First-principles data

We ran r2SCAN on LaOS [Cmce] and found that its density is 5.29 g/cm³, its energy above competing phases is -2 meV/atom and its cohesive energy is 6.14 eV/atom.
When NaGdSe2 [R-3m] is calculated with r2SCAN, the volume is 26.1 Å³ per atom.
When Fe3Co7 [#12] is calculated with Meep, on r²SCAN, the wire-grid extinction ratio at 248 nm is 18.4 dB and the wire-grid transmittance at 248 nm is 48 %.
We ran HSE06 on ordered In0.5GaAl0.5O3 [#8] and found that its calculated band gap is 4.04 eV.
When Pd6Ag3Te [P2/m] is calculated with r2SCAN, the shear modulus is 34 GPa and the Young's modulus is 95 GPa.
When NaTaN2 [R-3m] is calculated with HSE06, the net magnetic moment is 0.00 μB per atom.
We ran r2SCAN on AgAl3 [#59] and found that its root-mean-square Fermi velocity is 12.06 10⁵ m/s, its plasma frequency along a is 7.93 eV, its plasma frequency along b is 9.38 eV and its plasma frequency along c is 6.47 eV.
We ran strained cells' stresses (r²SCAN) on Ag2CdGeTe4 [I-4] and found that its longitudinal modulus, as AMSET was given it is 62 GPa.